Within r²SCAN+rVV10, single Pb atom on freestanding monolayer h-BN with one N vacancy (transition state for permeation through the layer) is found to have a sheet deformation energy of 8.28 eV.